Relaxed structures from a DFT study of these cases:
- the F-N pair (F off-centre on a vacant Mo site and interstitial N) in Mo (Im-3m); 108-site supercell
- F off-centre on a vacant Mo site in Mo (Im-3m); 108-site supercell
- interstitial N in Mo (Im-3m); 108-site supercell

They can include metastable forms, forms that only their symmetry keeps from distorting, and reference structures, such as a clean host or a free molecule. Many lattices were held, and may come from another functional. Learned potentials proposed many of the starting structures, and made any amorphous part.

A supercell with F in place of Mo and interstitial N (1 F, 107 Mo and 1 N atoms), relaxed in r2SCAN:
109
Lattice="0 -9.4647 -9.4647 9.4647 -9.4647 0 -9.4647 -9.4647 0" pbc="T T T"
Mo -6.312 -18.932 -9.463
Mo 3.153 -18.926 -9.463
Mo 3.149 -15.773 -9.463
Mo 3.149 -12.622 -9.463
Mo -0.061 -25.167 -9.392
Mo -0.061 -22.157 -9.392
F -2.718 -23.662 -7.887
N -0.203 -23.662 -7.887
Mo 1.819 -23.662 -7.887
Mo -4.736 -20.502 -7.887
Mo -1.591 -20.468 -7.887
Mo 1.581 -20.516 -7.887
Mo 4.739 -20.508 -7.887
Mo -4.725 -17.351 -7.887
Mo -1.573 -17.353 -7.887
Mo 1.573 -17.357 -7.887
Mo 4.729 -17.357 -7.887
Mo 7.874 -17.391 -7.887
Mo -7.883 -17.343 -7.887
Mo -4.668 -14.197 -7.887
Mo -1.563 -14.197 -7.887
Mo 1.551 -14.197 -7.887
Mo 4.612 -14.197 -7.887
Mo -1.573 -11.041 -7.887
Mo 1.573 -11.037 -7.887
Mo -0.061 -25.167 -6.382
Mo -0.061 -22.157 -6.382
Mo -3.142 -22.038 -6.263
Mo -3.158 -18.917 -6.308
Mo 0.004 -18.947 -6.306
Mo 3.153 -18.926 -6.311
Mo -6.29 -15.791 -6.293
Mo -3.143 -15.774 -6.31
Mo 0.001 -15.782 -6.302
Mo 3.149 -15.773 -6.312
Mo 6.323 -15.821 -6.263
Mo -6.29 -12.603 -6.293
Mo -3.143 -12.62 -6.31
Mo 0.001 -12.612 -6.302
Mo 3.149 -12.622 -6.312
Mo -3.158 -9.477 -6.308
Mo 3.153 -9.468 -6.311
Mo 0.004 -9.448 -6.306
Mo -1.584 -20.518 -4.744
Mo 1.563 -20.516 -4.742
Mo -4.738 -17.363 -4.721
Mo -1.573 -17.359 -4.725
Mo 1.583 -17.362 -4.722
Mo 4.741 -17.344 -4.74
Mo -7.883 -14.197 -4.741
Mo -4.725 -14.197 -4.733
Mo -1.573 -14.197 -4.731
Mo 1.573 -14.197 -4.727
Mo 4.729 -14.197 -4.727
Mo 7.874 -14.197 -4.694
Mo 4.741 -11.05 -4.74
Mo -4.738 -11.031 -4.721
Mo -1.573 -11.035 -4.725
Mo 1.583 -11.032 -4.722
Mo -1.584 -7.876 -4.744
Mo 1.563 -7.878 -4.742
Mo 0.004 -22.081 -3.172
Mo -0.002 -18.929 -3.155
Mo 3.148 -18.929 -3.155
Mo -3.158 -15.777 -3.168
Mo 3.153 -15.773 -3.158
Mo -6.312 -12.621 -3.152
Mo -3.158 -12.618 -3.168
Mo 3.153 -12.621 -3.158
Mo -3.156 -9.465 -3.155
Mo -0.002 -9.465 -3.155
Mo 3.148 -9.465 -3.155
Mo 6.309 -9.465 -3.155
Mo 0.004 -6.313 -3.172
Mo 3.153 -6.308 -3.152
Mo 0.004 -15.778 -3.138
Mo 0.004 -12.616 -3.138
Mo 6.307 -12.618 -3.142
Mo -3.158 -6.312 -3.142
Mo -1.584 -17.34 -1.566
Mo 1.563 -17.342 -1.568
Mo -4.736 -14.197 -1.582
Mo -1.591 -14.197 -1.616
Mo 1.581 -14.197 -1.569
Mo 4.739 -14.197 -1.576
Mo -4.724 -11.05 -1.569
Mo -1.584 -11.054 -1.566
Mo 1.563 -11.052 -1.568
Mo -7.882 -11.032 -1.588
Mo 4.727 -11.031 -1.589
Mo 7.892 -11.035 -1.584
Mo -4.738 -7.898 -1.589
Mo -1.573 -7.894 -1.584
Mo 1.583 -7.898 -1.588
Mo 4.741 -7.879 -1.569
Mo -1.573 -4.732 -1.578
Mo 1.573 -4.732 -1.583
Mo 0.004 -18.912 -0.004
Mo -3.142 -15.821 -0.046
Mo -3.142 -12.573 -0.046
Mo 3.174 -12.603 -0.017
Mo -3.158 -9.452 -0.002
Mo 0.004 -9.482 -0.004
Mo 6.307 -9.477 -0.002
Mo -6.29 -6.326 -0.017
Mo -3.143 -6.31 0
Mo 0.001 -6.317 -0.008
Mo -3.143 -3.155 0
Mo 0.001 -3.147 -0.008

A supercell with F in place of Mo and interstitial N (1 F, 107 Mo and 1 N atoms), relaxed in r2SCAN:
109
Lattice="0 -9.4647 -9.4647 9.4647 -9.4647 0 -9.4647 -9.4647 0" pbc="T T T"
Mo -6.311 -18.923 -9.463
Mo 3.178 -15.773 -9.46
Mo -3.157 -12.641 -9.463
Mo -3.083 -25.27 -9.438
Mo -0.082 -25.182 -9.39
N -1.558 -25.127 -7.887
Mo 1.56 -23.619 -7.887
F -2.726 -23.141 -7.887
Mo -4.733 -20.476 -7.887
Mo 1.577 -20.499 -7.887
Mo 4.724 -20.524 -7.887
Mo -1.546 -20.445 -7.887
Mo 7.888 -17.645 -7.887
Mo -7.898 -17.357 -7.887
Mo 4.741 -17.374 -7.887
Mo -4.743 -17.343 -7.887
Mo -1.58 -17.345 -7.887
Mo 1.584 -17.347 -7.887
Mo -4.749 -14.203 -7.887
Mo -1.582 -14.224 -7.887
Mo 1.571 -14.205 -7.887
Mo 4.657 -14.176 -7.887
Mo -1.58 -11.131 -7.887
Mo 1.578 -11.056 -7.887
Mo -0.082 -25.182 -6.384
Mo 0.003 -22.054 -6.301
Mo -6.311 -18.923 -6.312
Mo -3.158 -18.901 -6.304
Mo 0.003 -18.909 -6.306
Mo 3.148 -18.931 -6.31
Mo -6.336 -15.773 -6.309
Mo -3.163 -15.772 -6.305
Mo 0.009 -15.776 -6.304
Mo 3.178 -15.773 -6.314
Mo 6.382 -15.805 -6.336
Mo -6.309 -12.621 -6.308
Mo -3.157 -12.641 -6.311
Mo 0.008 -12.636 -6.307
Mo 3.171 -12.619 -6.309
Mo -3.178 -9.509 -6.293
Mo 0.021 -9.495 -6.293
Mo 6.349 -12.539 -6.187
Mo -1.579 -20.489 -4.719
Mo 1.563 -20.514 -4.741
Mo -4.746 -17.35 -4.725
Mo 1.585 -17.36 -4.721
Mo -1.579 -17.347 -4.723
Mo 4.742 -17.345 -4.742
Mo -7.895 -14.195 -4.74
Mo -4.74 -14.202 -4.729
Mo -1.576 -14.203 -4.733
Mo 1.588 -14.204 -4.73
Mo 4.756 -14.202 -4.738
Mo 7.906 -14.172 -4.705
Mo -1.579 -11.052 -4.732
Mo -4.751 -11.045 -4.724
Mo 1.589 -11.041 -4.721
Mo 4.733 -11.029 -4.723
Mo -1.58 -7.894 -4.741
Mo 1.562 -7.875 -4.743
Mo -3.151 -18.923 -3.152
Mo 0.008 -18.924 -3.154
Mo 3.154 -18.92 -3.152
Mo -6.31 -15.765 -3.153
Mo 3.155 -15.765 -3.157
Mo 6.308 -15.773 -3.161
Mo -6.311 -12.617 -3.156
Mo -3.159 -12.615 -3.177
Mo 0.006 -12.618 -3.166
Mo 3.154 -12.617 -3.154
Mo -3.151 -9.458 -3.157
Mo 0.008 -9.459 -3.156
Mo 3.154 -9.455 -3.158
Mo 0.003 -6.309 -3.173
Mo -3.157 -15.773 -3.149
Mo 0.003 -15.774 -3.136
Mo 6.306 -12.615 -3.132
Mo 0.006 -3.154 -3.144
Mo -1.58 -17.359 -1.569
Mo 1.562 -17.339 -1.567
Mo -4.709 -14.202 -1.572
Mo -1.558 -14.172 -1.605
Mo 1.57 -14.195 -1.57
Mo 4.724 -14.202 -1.58
Mo 7.885 -11.052 -1.578
Mo -7.876 -11.041 -1.589
Mo -4.732 -11.029 -1.587
Mo -1.579 -11.025 -1.59
Mo 1.563 -11.049 -1.569
Mo 4.714 -11.045 -1.586
Mo -4.746 -7.885 -1.584
Mo -1.579 -7.883 -1.587
Mo 1.585 -7.895 -1.588
Mo 4.742 -7.88 -1.568
Mo -1.576 -4.738 -1.577
Mo 1.588 -4.739 -1.579
Mo -3.116 -12.539 -0.122
Mo 3.129 -15.773 0
Mo -6.294 -12.619 0
Mo 0.003 -12.589 -0.009
Mo 3.156 -12.621 -0.002
Mo -9.444 -9.495 -0.017
Mo 3.148 -9.466 0
Mo 6.287 -9.509 -0.017
Mo -3.158 -9.436 -0.005
Mo 0.003 -9.444 -0.004
Mo -3.163 -6.307 -0.005
Mo 0.009 -6.312 -0.006
Mo 0.008 -3.171 -0.002

A supercell with F in place of Mo and interstitial N (1 F, 107 Mo and 1 N atoms), relaxed in r2SCAN:
109
Lattice="0 -9.4647 -9.4647 9.4647 -9.4647 0 -9.4647 -9.4647 0" pbc="T T T"
Mo -3.151 -18.929 -9.459
Mo -0.003 -18.929 -9.462
Mo 3.164 -18.922 -9.461
F -2.638 -23.754 -7.98
Mo 1.614 -23.686 -7.911
Mo -4.784 -20.482 -7.908
Mo 1.621 -20.494 -7.907
Mo 4.752 -20.505 -7.889
Mo -7.887 -17.351 -7.895
Mo -4.731 -17.351 -7.895
Mo -1.579 -17.374 -7.891
Mo 1.575 -17.353 -7.895
Mo 4.743 -17.353 -7.893
Mo 7.918 -17.368 -7.886
Mo -4.711 -14.202 -7.892
Mo -1.581 -14.206 -7.896
Mo 1.538 -14.203 -7.893
Mo 4.616 -14.206 -7.897
Mo -1.579 -11.042 -7.895
Mo 1.552 -11.041 -7.891
Mo -1.565 -20.552 -7.849
Mo 0.312 -22.094 -6.32
Mo -3.184 -18.912 -6.308
Mo 0.027 -18.92 -6.312
Mo 3.177 -18.921 -6.313
Mo -9.447 -15.777 -6.314
Mo -6.286 -15.774 -6.31
Mo -3.147 -15.782 -6.312
Mo -0.006 -15.783 -6.31
Mo 3.142 -15.775 -6.311
Mo 6.336 -15.795 -6.284
Mo -6.207 -12.614 -6.304
Mo -3.128 -12.621 -6.311
Mo -0.028 -12.62 -6.31
Mo 3.038 -12.617 -6.307
Mo -3.148 -9.464 -6.306
Mo -0.006 -9.466 -6.304
Mo 3.128 -9.451 -6.311
N -1.605 -22.019 -6.244
Mo 5.942 -12.551 -6.241
Mo 7.9 -14.159 -4.778
Mo -1.58 -20.519 -4.745
Mo 1.606 -20.498 -4.723
Mo -4.744 -17.353 -4.724
Mo -1.581 -17.372 -4.733
Mo 1.58 -17.36 -4.724
Mo 4.745 -17.343 -4.741
Mo -7.844 -14.217 -4.72
Mo -4.712 -14.199 -4.73
Mo -1.579 -14.205 -4.732
Mo 1.552 -14.201 -4.732
Mo 4.681 -14.217 -4.707
Mo -4.72 -11.03 -4.72
Mo -1.583 -11.034 -4.724
Mo 1.554 -11.024 -4.714
Mo 4.688 -11.017 -4.707
Mo -1.584 -7.863 -4.746
Mo 1.558 -7.873 -4.744
Mo 0.012 -18.927 -3.153
Mo -3.15 -15.778 -3.159
Mo 0 -15.782 -3.162
Mo 6.313 -15.769 -3.155
Mo -3.148 -12.616 -3.155
Mo -0.006 -12.614 -3.156
Mo -0.003 -6.307 -3.154
Mo -3.15 -18.919 -3.144
Mo -6.301 -15.771 -3.147
Mo 3.147 -15.777 -3.145
Mo -9.438 -12.622 -3.146
Mo -6.288 -12.622 -3.147
Mo 3.128 -12.621 -3.141
Mo 6.281 -12.618 -3.137
Mo -6.3 -9.459 -3.149
Mo -3.143 -9.457 -3.148
Mo -0.006 -9.457 -3.147
Mo 3.136 -9.446 -3.136
Mo -1.58 -17.351 -1.577
Mo 1.566 -17.342 -1.567
Mo -4.721 -14.203 -1.579
Mo -1.546 -14.196 -1.593
Mo 1.578 -14.205 -1.577
Mo 4.734 -14.205 -1.577
Mo -4.72 -11.051 -1.568
Mo -1.584 -11.056 -1.553
Mo 1.558 -11.054 -1.564
Mo -7.884 -11.034 -1.586
Mo 4.721 -11.033 -1.579
Mo 7.884 -11.043 -1.597
Mo -4.742 -7.897 -1.587
Mo -1.579 -7.893 -1.584
Mo 1.583 -7.9 -1.59
Mo 4.741 -7.883 -1.574
Mo -1.579 -4.736 -1.6
Mo 1.575 -4.74 -1.579
Mo -3.103 -15.812 -0.037
Mo -0.003 -15.779 -0.004
Mo -3.129 -12.594 -0.02
Mo 0.018 -12.624 -0.002
Mo 3.179 -12.62 0.001
Mo -6.318 -9.455 -0.003
Mo 6.314 -9.468 -0.004
Mo -6.298 -6.313 -0.004
Mo -3.149 -6.316 -0.006
Mo -0.003 -6.317 -0.007
Mo 3.162 -6.309 0.001
Mo -3.147 -3.157 -0.007
Mo -0.006 -3.156 -0.009
Mo 3.142 -3.156 -0.001
Mo 0 -0.007 -0.007

A supercell with F in place of Mo and interstitial N (1 F, 107 Mo and 1 N atoms), relaxed in r2SCAN:
109
Lattice="0 -9.4647 -9.4647 9.4647 -9.4647 0 -9.4647 -9.4647 0" pbc="T T T"
Mo -0.017 -22.097 -9.462
Mo 6.308 -22.064 -9.458
Mo 6.31 -18.906 -9.452
Mo -3.156 -15.766 -9.462
F -2.688 -23.888 -7.887
Mo 1.556 -23.663 -7.887
Mo -4.716 -20.514 -7.887
Mo -1.578 -20.522 -7.887
Mo 1.55 -20.521 -7.887
Mo 4.713 -20.494 -7.887
Mo -1.606 -17.35 -7.887
Mo 1.475 -17.351 -7.887
Mo 4.422 -17.353 -7.887
Mo 8.253 -17.38 -7.887
Mo -7.775 -17.347 -7.887
Mo -4.707 -17.35 -7.887
N 6.348 -17.145 -7.887
Mo -4.738 -14.184 -7.887
Mo -1.595 -14.183 -7.887
Mo 1.536 -14.191 -7.887
Mo 4.618 -14.177 -7.887
Mo -1.562 -11.035 -7.887
Mo 1.598 -11.049 -7.887
Mo -3.135 -22.06 -6.268
Mo -0.017 -22.097 -6.312
Mo 3.104 -18.951 -6.296
Mo -6.281 -18.936 -6.308
Mo -3.154 -18.928 -6.306
Mo -0.022 -18.933 -6.308
Mo 6.31 -18.906 -6.322
Mo -9.422 -15.761 -6.283
Mo -6.286 -15.77 -6.308
Mo -3.156 -15.766 -6.312
Mo -0.022 -15.772 -6.307
Mo 3.119 -15.756 -6.291
Mo -6.311 -12.622 -6.309
Mo -3.157 -12.599 -6.316
Mo 0.001 -12.619 -6.307
Mo 3.16 -12.623 -6.309
Mo 0.061 -9.496 -6.282
Mo 6.345 -15.84 -6.185
Mo -1.585 -20.517 -4.731
Mo 1.553 -20.525 -4.739
Mo -4.733 -17.358 -4.725
Mo -1.586 -17.354 -4.73
Mo 1.563 -17.361 -4.721
Mo 4.719 -17.348 -4.725
Mo -7.883 -14.189 -4.731
Mo -4.731 -14.188 -4.732
Mo -1.585 -14.188 -4.735
Mo 1.569 -14.188 -4.726
Mo 4.739 -14.195 -4.723
Mo 7.904 -14.19 -4.713
Mo 4.751 -11.058 -4.736
Mo -4.74 -11.029 -4.734
Mo -1.589 -11.031 -4.737
Mo 1.591 -11.039 -4.71
Mo -1.556 -7.886 -4.72
Mo 1.587 -7.876 -4.735
Mo 0.005 -18.936 -3.163
Mo -6.309 -15.767 -3.161
Mo -3.157 -15.778 -3.174
Mo 0.002 -15.774 -3.169
Mo -6.313 -12.622 -3.159
Mo -3.157 -12.619 -3.172
Mo 0.005 -12.618 -3.163
Mo 3.152 -12.622 -3.151
Mo -6.31 -9.466 -3.155
Mo -3.148 -9.464 -3.162
Mo 3.155 -9.466 -3.154
Mo 3.155 -15.767 -3.149
Mo 6.308 -12.619 -3.138
Mo 0.005 -9.471 -3.146
Mo 6.317 -9.464 -3.148
Mo -3.157 -6.313 -3.135
Mo 0.002 -6.309 -3.141
Mo 0.005 -3.153 -3.146
Mo -1.556 -17.351 -1.59
Mo 1.587 -17.341 -1.575
Mo -4.725 -14.195 -1.587
Mo -1.56 -14.19 -1.597
Mo 1.581 -14.189 -1.579
Mo 4.733 -14.188 -1.577
Mo -4.713 -11.058 -1.574
Mo -1.585 -11.052 -1.578
Mo 1.553 -11.06 -1.571
Mo -7.874 -11.039 -1.6
Mo 4.724 -11.029 -1.576
Mo 7.875 -11.031 -1.572
Mo -4.733 -7.893 -1.584
Mo -1.586 -7.89 -1.58
Mo 1.563 -7.897 -1.589
Mo 4.719 -7.883 -1.584
Mo -1.585 -4.723 -1.574
Mo 1.569 -4.723 -1.584
Mo -3.119 -15.84 -0.125
Mo 0.042 -15.761 -0.027
Mo -3.135 -12.595 -0.042
Mo 3.154 -12.622 0
Mo -9.404 -9.496 -0.028
Mo -6.281 -9.472 -0.001
Mo -3.154 -9.463 -0.004
Mo -0.022 -9.469 -0.002
Mo 3.104 -9.486 -0.013
Mo -6.286 -6.305 -0.002
Mo -0.022 -6.307 -0.003
Mo 3.119 -6.291 -0.019
Mo 0.001 -3.154 -0.002
Mo 3.16 -3.159 -0.001
